Calculated properties

Crystal & Space group & System & Functional & Remark & Result \\
\hline
LiLaHfTiO$_{6}$ & #216 & - & LAK & - & volume 13 Å³/atom \\
Li2TaSbO6 & R-3 & - & PBE & - & calculated density 6.343 g/cm^3; average nearest-neighbor distance 1.982 Å; unit-cell parameter a 5.214 Å; cell parameter along the c axis 13.77 Å; Sb-site bond length averaged over the 6 nearest neighbours 2.003 Å \\
CdZnSSe & #156 & (0001)-plane biaxial strain: -0.75% & PET-OMat-S (machine-learned potential) & without LO-TO splitting & highest-frequency Γ mode without LO–TO splitting 261 1/cm \\
Pb3 S1 Se1 Te1 & I4mm & - & PBE & - & volume 31 Å³/atom \\
ScGa$_{2}$AlS$_{6}$ & #146 & - & PBEsol & - & electron effective mass 0.52 m₀ \\
CrBr$_{3}$ (chromium tribromide) & - & two-dimensional (2D) nanosheet, biaxial strain ε$_{∥}$ = +0.5% & optB86b-vdW & - & CBM depth below vacuum 4.9 eV \\
Cu4NH & P-43m & -1.2% biaxial strain in the (001) plane & PBEsol & - & energy difference ΔE with respect to the unstrained lattice 0.432 meV atom⁻¹; average in-plane stress (σ$_{xx}$ + σ$_{yy}$)/2 (tensile > 0) -0.514 GPa \\
Ba$_{2}$LaNbO$_{6}$ & #38 & pressure: 7.5 GPa & r2SCAN & - & unit-cell parameter a 8.176 Å; cell length b 6.297 Å; cell parameter along the c axis 6.326 Å; calculated density 6.143 g/cm^3; average nearest-neighbor distance 2.119 Å; La-site bond length averaged over the 6 nearest neighbours 2.296 Å \\
SnZr$_{2}$CGe$_{2}$ & #119 & (001)-plane biaxial strain: -4.5% & LAK & - & calculated energy band gap 0.0 eV \\
MnCoNi$_{6}$ & #166 & - & SCAN & - & magnetization M 1.2 μ_B/atom \\
CuSe (copper(II) selenide) & #225 & - & rSCAN & - & density of states within about 0.2 eV of the Fermi energy 0.508 states/eV per atom; average electron speed at the Fermi level 8.324 10⁵ m/s \\
LiSbTe$_{2}$ & #12 & - & HSE06 & - & calculated energy band gap 0.9 eV \\
CdHg$_{2}$Te$_{3}$ & #44 & (001)-plane biaxial strain: -2.4% & PBEsol & - & longest Cd–neighbour distance in the first coordination sphere 2.803 Å; out-of-plane strain normal to (001) 3.296 % \\
AgCuIn$_{4}$ & #97 & +1% uniaxial strain parallel to [001] & PBEsol & - & volume 20 Å³/atom \\
GeSiS$_{4}$ & #82 & (001)-plane biaxial strain: +1% & PBEsol & - & electron effective mass 0.84 m₀ \\
Zn2SeTe & R3m & -2% uniaxial strain along [0001] & Stillinger-Weber (force field) & without LO-TO splitting & highest-frequency Γ mode without LO–TO splitting 316 1/cm \\
GaAlAsP & #8 & +1.5% uniaxial strain parallel to [100] & LDA & doubtful: the result may owe much to the strain of another method's geometry & calculated energy band gap 1.3 eV \\
InGaAl₃P₅ & #44 & keeping the InGaAl₃As₅ lattice & PBEsol & - & average nearest-neighbor distance 2.478 Å; P-site bond length averaged over the 4 nearest neighbours 2.494 Å \\
Al$_{2}$NP & #160 & - & LDA & - & lowest zone-center optical phonon frequency (negative if imaginary) 153.6 1/cm \\
Nb$_{4}$TaVC$_{2}$N$_{4}$ & #8 & +1% uniaxial strain parallel to [100] & PET-OMat-S (machine-learned potential) & - & volume 11 Å³/atom \\
Co$_{2}$Al$_{3}$ & #166 & - & EAM (force field) & doubtful: it relaxed to a cell whose proportions differ from the given one's by over 8% & polycrystalline shear modulus in the Voigt-Reuss-Hill approximation 43.43 GPa; polycrystalline Young's modulus (Hill) 112.6 GPa; elastic constant C$_{11}$ 155.1 GPa; elastic constant C$_{12}$ 63.33 GPa; elastic constant C$_{13}$ 55.17 GPa; elastic constant C$_{33}$ 170.4 GPa \\
LaY & #160 & - & PET-OMAD-S (machine-learned potential) & - & volume 33 Å³/atom \\
nevskite (BiSe) & P-3m1 & -1.6% biaxial strain in the (0001) plane & PBE+D3(BJ) & doubtful & out-of-plane strain normal to (0001) 1.901 % \\
Hg5SeTe4 & Cm & +0.5% biaxial strain in the (001) plane & RPBE & - & volume 37 Å³/atom \\